a single Co adatom on Cu(100) under 1.5% of biaxial tension was studied in r²SCAN+rVV10 (remark: this method missed its lab check on metal adatoms), where its adsorption energy relative to the free atom (negative = bound) equals -3.456 eV.